inward hopping of N atoms at the stepped (10-15) facet of Ru, 1.0 N atoms/nm², from its most stable site on the surface to that up to 2.15 Å deep | rev-vdW-DF2 + harmonic transition-state theory (remark: this method missed its lab check) | log10 of the rate constant in s⁻¹ (200 °C): -5.0 | log10 of the rate constant in s⁻¹ (300 °C): -1.8 | log10 of the rate constant in s⁻¹ (400 °C): 0.4
inward C diffusion at Al-terminated θ-CuAl2(001), 1.4 C atoms/nm², from its most stable site up to 2.15 Å deep to that 2.15 to 5 Å deep | r2SCAN+rVV10 + harmonic transition-state theory on rescaled rev-vdW-DF2 geometries and vibrations (remark: not checked against measurements) | log10 of the rate constant in s⁻¹ (200 °C): 7.3 | log10 of the rate constant in s⁻¹ (300 °C): 8.3 | log10 of the rate constant in s⁻¹ (400 °C): 9.0